Calculated properties

Compound & Space group & System & Functional & Work function [eV] \\
\hline
Hf2NbSnS8 & P2/m & sheet, 2 layers & rev-vdW-DF2 & 5.84 \\
V2In & I4/mmm & (110) surface, 4.5 Å film & TM & 4.53 \\